Calculated properties

When Al₂Cu₂SeSTe₂ (C2) is calculated with PBEsol (remark: without LO-TO splitting), the top zone-centre optical mode is 380 1/cm.

When MgCdO2 (I-42d) (at 12 GPa) is calculated with PBEsol, the lowest Γ-point phonon frequency excluding acoustic modes (imaginary reported as negative) is 108.7 1/cm, the one-third of the trace of the high-frequency dielectric tensor is 4.578, the orientationally averaged refractive index in the long-wavelength limit is 2.140 and the birefringence Δn (ne − no) is 0.039.

We ran TM on AlZrC (P4/nmm) and found that its N(E) within ~0.2 eV of EF is 0.326 states/eV per atom.

We ran PET-MAD-S 1.6+D3(BJ) (machine-learned potential) on LuHAt₂ (P6₃/mmc) (at 1 GPa) and found that its lowest Γ-point phonon frequency excluding acoustic modes (imaginary reported as negative) is 16.71 1/cm.

When aluminum monoxycarbide (Al₂CO) (R-3m) is calculated with PBEsol, the K0 is 195 GPa.

We ran r2SCAN on Ga₂In₂AsSb₃ (Pmm2) (+1% biaxial strain in the (100) plane) and found that its unit-cell edge length a is 4.368 angstrom, its unit cell dimension b is 4.460 angstrom, its c-axis lattice parameter is 12.63 angstrom, its theoretical density is 5.462 g/cm3, its average nearest-neighbor distance ⟨dNN⟩ is 2.667 angstrom and its minimum first-shell distance around Ga is 2.561 angstrom.

We ran mBJ on Pb₃BaO₄ (I4mm) (on the lattice of SrPb3O4) and found that its calculated direct band gap is 3.257 eV.

When Ni₃RuLu₂ (R-3m) (-3.6% biaxial strain in the (10-10) plane, other dimensions held) is calculated with WC, the N(E) within ~0.2 eV of EF is 0.823 states/eV per atom, the total energy per atom referenced to zero strain is 47.53 meV per atom and the half-trace of the in-plane stress tensor (compression negative) is -16.42 GPa.

When Heusler Co₂MnSb is calculated with HSE06, the lowest Γ-point phonon frequency excluding acoustic modes (imaginary reported as negative) is 195.6 1/cm.

When Sn₂ZrHf₃C₂ (P3m1) is calculated with r2SCAN, the volume is 17.5 Å^3/atom.

We ran LDA on AlYN₂ (P3m1) (+1.5% uniaxial strain along [1-100]) and found that its total energy per atom referenced to zero strain is 1.224 meV per atom and its stress along the uniaxial loading direction (positive for tension) is 1.878 GPa.

We ran PBEsol on FeV₂ (P-3m1) and found that its K0 is 242 GPa.

When Ir₂Si (Fm-3m) is calculated with PET-OMAD-S (machine-learned potential), the E_form is -0.51 eV/atom.

We ran r2SCAN on BiRh₂Fe₂Ba₂As₃ (C2) (remark: without LO-TO splitting) and found that its top zone-centre optical mode is 282 1/cm.

When Au₂K₂Se₃S (Amm2) is calculated with r2SCAN, the hole effective mass mh* harmonically averaged over directions is 1.700 m0, the highest Gamma-point phonon wavenumber of the calculated cell is 309.7 1/cm and the ΔH_mix relative to KAuSe₂ (P4/mbm) and KAuS₂ (P4/mbm) is 3.917 meV per atom.

When CMo₂ (P-3m1) is calculated with r2SCAN, the volume is 12.5 Å^3/atom.